Computed values

Compound & Space group & Case & Functional & Remark & Result & experiment \\
\hline
antimony tribromide & R$\bar{3}$, No. 148 & free-standing 2D crystal, 4 layers & r2SCAN+D4 & - & ionization potential 6.87 eV & - \\
alpha-cristobalite SiO2 & P41212 & (001) surface, 10.7 Å film & DFT-PBE & - & surface energy 1.89 J/m2 & SiO2 (phase not stated): mean surface energy 0.307 J/m² (silica) \\
GeCO$_4$ & Cc, No. 9 & - & DFT-PBE & doubtful & hole mass (harmonic mean over directions) 4.747 m_e & - \\
In$_2$CS & R3m, No. 160 & neutral S$_{C}$, 28-atom cell, from the pure elements & PBE+D4 & doubtful: it includes the strain energy of another functional's geometry & formation energy -2.55 eV & - \\
WSSe & - & free-standing 2D crystal & DFT (r2SCAN) & doubtful & electron affinity 3.49 eV & - \\
Ag$_2$CeAs$_2$(11$\bar{2}$0) surface & P$\bar{3}$m1, No. 164 & 4.4 Å film & PET-OMat-S (machine-learned potential) & - & surface energy 0.66 J/m2 & - \\
ScGaO$_3$ & R3c, No. 161 & W$_{Ga}$, 1 in 8 & DFT-PBE & - & lattice constant a 5.243 Å; lattice constant c 14.07 Å; mean distance from the doped site to its 6 nearest neighbours 2.108 Å; change in volume per atom 1.266 % & - \\
Hf3ZrSe6Te2 & Pm & neutral Se vacancy (site 2 of 6), 24-atom cell & PBE+D3(BJ) & doubtful: the moment doesn't fit the electron count, so bands are partly filled on this k-mesh & net spin moment of the cell 1.015 μB; largest spin moment on one atom 0.137 μB & - \\
AsN & Cmc21 & sheet, 1 layer & HSE06@PBE & - & theoretical smallest direct gap 2.792 eV & - \\
AgCuZn$_2$(110) surface & P4/mmm, No. 123 & 8.5 Å film & DFT-PBE & - & surface energy 0.96 J/m2 & - \\
ordered ZnTe$_{0.25}$Se$_{0.75}$ & P$\bar{4}$3m, No. 215 & neutral V$_{Se}$, 32-atom cell & DFT-PBE & - & theoretical widest gap near the Fermi level 1.456 eV; theoretical gap between filled and empty levels 1.456 eV & - \\
Ga$_5$N$_2$P$_2$As & R3m, No. 160 & - & PET-OMAD-S (machine-learned potential) & - & volume 16.8 Å³/atom & - \\
Li$_2$TaNbO$_6$ & R3, No. 146 & - & DFT-PBEsol & - & theoretical widest gap near the Fermi level 3.519 eV; theoretical gap between filled and empty levels 3.519 eV & - \\
ThGa$_2$ & I4$_1$/amd, No. 141 & under +1.6% of biaxial strain in the (001) plane & r2SCANh+D4 & - & theoretical gap between filled and empty levels 0.026 eV & - \\
ordered Sn$_{0.25}$Ge$_{0.75}$ & P$\bar{4}$m2, No. 115 & - & GFN1-xTB (tight binding) & - & elastic Debye temperature 252.8 K & - \\
CrCoCu & Imm2 & (100) surface, 3.7 Å film & optB88-vdW & doubtful & density of states within about 0.2 eV of the Fermi level 1.321 states/eV per atom & - \\
tetragonal scheelite bismuth vanadate(001) surface & - & 8.7 Å film & HSE03 & - & ionization potential 7.87 eV & - \\
silicon & I4$_1$/amd, No. 141 & neutral O$_{i}$, under +1% of biaxial strain in the (001) plane, 32-atom cell, from the pure elements & AM05 & doubtful: it includes the strain energy of another functional's geometry & formation energy -2.37 eV & - \\
TiNb$_3$C$_2$N$_2$ & P$\bar{6}$m2, No. 187 & neutral V$_{N}$, 32-atom cell & DFT-PBE & - & mean outward shift of the defect site's first shell of neighbours 0.033 Å; largest shift of a host atom 0.146 Å & - \\
inverse perovskite Sr$_3$PbO & - & - & PBE+D3(BJ) & - & bulk modulus 45 GPa & - \\
TaNb$_2$CN$_2$ & P3m1, No. 156 & Mo$_{Nb}$ (next to 6 N), 1 in 8 & DFT-PBEsol & - & density of states within about 0.4 eV of the Fermi level 0.305 states/eV per atom & - \\
ZrHf5C5N & Cm & - & DFT-PBE & - & volume 12.5 Å³/atom & - \\
NaBiSn$_2$O$_6$ & R3, No. 146 & Sb$_{Sn}$ (site 2 of 2), 1 in 6 & PET-OMat-S (machine-learned potential) & - & substitution energy 1.17 eV & - \\
α-manganese sulfide(001) surface & Fm$\bar{3}$m, No. 225 & 5.1 Å film & DFT-PBE & not the ground state & work function 4.31 eV & - \\